First-principles data

trigonal RhAuAl3 in P3m1 by r2SCAN => net magnetic moment μ 0.00 μB per atom
NiPt3 in P-3m1 by r2SCAN => net magnetic moment μ 0.00 μB per atom
orthorhombic Mg4NiO5 in Fdd2 by r2SCAN => net magnetic moment μ 0.00 μB per atom
B2 PdBe by r2SCAN => net magnetic moment μ 0.00 μB per atom
hexagonal Ru3Ge in P6_3/mmc by r2SCAN => net magnetic moment μ 0.52 μB per atom
monoclinic Cu2O in C2/m by r2SCAN+U+rVV10 => net magnetic moment μ 0.00 μB per atom
ZnSc3GaAl2O10 in C2/c by r2SCAN => net magnetic moment μ 0.00 μB per atom
orthorhombic Pt27Cu5 in Cmmm by r2SCAN => net magnetic moment μ 0.00 μB per atom
monoclinic CoSbTe in P2_1/c by r2SCAN => net magnetic moment μ 0.00 μB per atom
Cd2InGaGe2N6 in P21 by r2SCAN => net magnetic moment μ 0.00 μB per atom
triclinic Zn11SiTe8Se4 in P1 by r2SCAN+rVV10 => net magnetic moment μ 0.00 μB per atom
orthorhombic Ba2LuHfHO5 in Pma2 by r2SCAN => net magnetic moment μ 0.00 μB per atom